formula  case  functional  remark  result
a-In-Ga-O (cation ratio In:Ga = 1:1)  O atom (of a hydroxyl; neighbours Ga at 1.94 Å (which has 5 O), In at 2.18 Å (6 O), In at 2.54 Å (6 O); H at 1.022 Å; 1.02 Å from the defect) at interstitial H (charge +1; as a hydroxyl; nearest metals Ga at 2.4 Å, Ga at 2.5 Å, In at 2.5 Å, In at 2.6 Å and Ga at 3.1 Å)  HSE06 on r2SCAN geometries  such values missed their lab check; a learned potential made the glass  ¹⁷O QCC (C_Q) -3.46 MHz; EFG tensor asymmetry 0.35
amorphous In-Ga-Zn-O (In:Ga:Zn = 4:1:1)  O atom (bonded to 3 In and 1 Zn; 2.68 Å from the defect) at interstitial H (charge -1; as H on metal; nearest metals In at 1.9 Å, Zn at 2.0 Å, In at 2.0 Å, Ga at 3.2 Å and In at 3.5 Å)  HSE06 on r2SCAN geometries  such values missed their lab check; a learned potential made the glass; usually not the lowest form at this charge  ¹⁷O QCC (C_Q) 2.81 MHz
a-In-Ga-O (cation ratio In:Ga = 3:1)  O atom (bonded to 3 In and 1 Ga at 1.82 to 2.48 Å), sample 4, generated by quenching, no defect introduced  r2SCAN with semicore states  such values missed their lab check; a learned potential made the glass  ¹⁷O QCC (C_Q) -3.41 MHz
a-In-Ga-O (cation ratio In:Ga = 2:1)  O atom (bonded to 3 In; 2.98 Å from the defect) at an O vacancy (charge +2; the missing O was bonded to 1 In and 2 Ga; nearest metals Ga at 2.1 Å, In at 2.4 Å, Ga at 2.6 Å, In at 3.3 Å and In at 3.3 Å)  LAK on r2SCAN geometries  such values missed their lab check; a learned potential made the glass; the sign means little, as η is near 1  ¹⁷O QCC (C_Q) 4.15 MHz
amorphous Ga-Zn oxide (Ga:Zn = 5:1)  O atom (bonded to 2 Ga and 1 Zn at 1.82 to 1.91 Å), defect-free, quenched sample 1  r2SCAN with semicore states  such values missed their lab check; a learned potential made the glass  ¹⁷O QCC (C_Q) 5.85 MHz
amorphous In-Ga-Zn oxide (In:Ga:Zn = 5:1:3)  O atom (bonded to 3 In; 2.94 Å from the defect) at an O vacancy holding one H (charge +1; as H on metal; the missing O was bonded to 2 In and 2 Zn; nearest metals Zn at 1.7 Å, In at 2.5 Å, In at 2.7 Å, Zn at 2.8 Å and Ga at 3.1 Å)  LAK on r2SCAN geometries  such values missed their lab check; a learned potential made the glass; includes a lasting rearrangement of the glass  ¹⁷O QCC (C_Q) 3.88 MHz
amorphous In-Ga-Zn-O (In:Ga:Zn = 2:1:1)  O atom (bonded to 3 In at 2.08 to 2.12 Å), sample 5, generated by quenching, no defect introduced  r²SCAN  such values missed their lab check; a learned potential made the glass  ¹⁷O QCC (C_Q) 5.52 MHz; EFG tensor asymmetry 0.06
InGaZnO4 in the amorphous state  O atom (bonded to 2 In and 2 Zn at 1.97 to 2.19 Å), sample 1, generated by quenching, no defect introduced  r²SCAN  such values missed their lab check; a learned potential made the glass  ¹⁷O QCC (C_Q) -2.95 MHz; EFG tensor asymmetry 0.10